DFT results

La2CrH6 [Fm-3m] by r2SCAN -> first-step weight loss due to H2 release 0.30 %